Simulation summary

According to r2SCAN+U, GaCrTeO6 (space group #102) (T = 300 K) has a frequency at 50% cumulative lattice thermal conductivity for 100 nm grains of 126 cm-1 and a frequency at 90% cumulative lattice thermal conductivity for 100 nm grains of 256 cm-1.
At the r²SCAN level, BaP10 (space group #36) (T = 600 K) shows a frequency at 50% cumulative lattice thermal conductivity for 100 nm grains of 108 cm-1 and a frequency at 90% cumulative lattice thermal conductivity for 100 nm grains of 208 cm-1.